PBEsol predicts that Cu3Al in I4/mmm has a near-Fermi-level density of states (DOS, window half-width ≈ 0.2 eV) of 0.310 states/eV per atom and an avg. Fermi velocity vF of 9.408 10⁵ m/s.